Simulation summary

formula & space group & case & functional & remark & formation energy [eV] \\
\hline
Mo4P3As5 & Cm & neutral arsenic monovacancy (site 5 of 5), 36-atom cell, μi = μi(pure element) & r²SCAN & - & 1.84 \\
ZrTi6VN4 & Amm2 & neutral nitrogen monovacancy (next to 5 Ti and 1 V), 24-atom cell, μi = μi(pure element) & SevenNet-l3i5 (machine-learned potential) & - & 4.47 \\
Ga4Al2As5Sb & P1 & neutral aluminum on the gallium site (site 2 of 4), 24-atom cell, μi = μi(pure element) & rev-vdW-DF2 & doubtful: it includes the strain energy of another functional's geometry & -0.38 \\
TaWSe4 & P-6m2 & neutral tantalum monovacancy, 24-atom cell, μi = μi(pure element) & PET-OMat-S (machine-learned potential) & doubtful: it includes the strain energy of another functional's geometry & 4.04 \\
PdCu4In & F-43m & neutral palladium on the indium site, 24-atom cell, μi = μi(pure element) & rev-vdW-DF2 & doubtful: it includes the strain energy of another functional's geometry & 0.13 \\
SrAuZnSi2 & I-4m2 & neutral strontium monovacancy, 25-atom cell, μi = μi(pure element) & MS0 & doubtful: it includes the strain energy of another functional's geometry & 3.38 \\
Fe4CoAl & P4/mmm & neutral iron on the aluminum site, 24-atom cell, μi = μi(pure element) & PET-OMat-S (machine-learned potential) & - & 0.47 \\
Ti4ZnInO2 & P-6m2 & neutral titanium monovacancy (site 2 of 2), 32-atom cell, μi = μi(pure element) & LDA & doubtful: it includes the strain energy of another functional's geometry & 1.81 \\
Sc5CO5 & C2/m & neutral oxygen monovacancy (site 3 of 3), 33-atom cell, μi = μi(pure element) & TM & doubtful: it includes the strain energy of another functional's geometry & 6.74 \\
Pb2CdTe3 & Immm & neutral tellurium on the lead site, 30-atom cell, μi = μi(pure element) & SevenNet-l3i5 (machine-learned potential) & - & 1.20 \\
Mg3Y4Ru2 & P2/m & neutral magnesium on the ruthenium site, 36-atom cell, μi = μi(pure element) & PET-MAD-S 1.6 (machine-learned potential) & - & 0.95 \\
Sn7Ge9 & P1 & neutral tin on the germanium site (site 8 of 9), 32-atom simulation cell, Sn-rich chemical potentials & GGA-PBEsol & - & -0.01 \\
BaOsCoO6 & P312 & neutral cobalt self-interstitial, 27-atom cell, μi = μi(pure element) & HSE06 & doubtful: it includes the strain energy of another functional's geometry & -2.44 \\
SnGe3Te4 & R3m & neutral Ge vacancy, 32-atom cell, from the pure elements & r²SCAN & - & 0.33 \\
ZrTi3Pd12 & P4/mmm & neutral palladium monovacancy (site 2 of 5), 32-atom cell, μi = μi(pure element) & HSE06 & doubtful: it includes the strain energy of another functional's geometry & 2.50 \\
Nb8Pd & I4/mmm & neutral palladium on the niobium site (8-fold site), 27-atom simulation cell, Pd-rich chemical potentials & r²SCAN-L & doubtful: it includes the strain energy of another functional's geometry & -0.20 \\
Fr2NaInBr6 & Fm-3m & neutral francium self-interstitial, 30-atom cell, μi = μi(pure element) & GGA-PBEsol & - & 0.86 \\
CaLaPTe & R3m & neutral La vacancy, 28-atom cell, from the pure elements & HSE06 & doubtful: it includes the strain energy of another functional's geometry & 8.02 \\
KTaN2 & I-42d & neutral oxygen in an interstitial position, 32-atom cell, μi = μi(pure element) & GGA-PBEsol & - & -0.71 \\
Nb2Ru & P-3m1 & neutral Nb vacancy (next to 3 Nb and 5 Ru), 54-atom cell, Ru-rich & GGA-PBEsol & - & 2.71 \\
MgSnO2 & Aem2 & neutral oxygen self-interstitial, 32-atom cell, μi = μi(pure element) & LDA & doubtful: it includes the strain energy of another functional's geometry & -1.45 \\
CaPb4S5 & I4/m & neutral sulfur monovacancy (next to 1 Ca and 5 Pb), 30-atom cell, μi = μi(pure element) & LDA & - & 2.66 \\
NbCoTe2 & P3m1 & neutral tellurium monovacancy (4-fold site), 36-atom cell, μi = μi(pure element) & r²SCAN+rVV10 & - & 2.64 \\
MgScPt4Si2 & Amm2 & neutral silicon monovacancy (9-fold site), 24-atom cell, μi = μi(pure element) & r²SCAN+D3(BJ)-ATM & - & 2.20 \\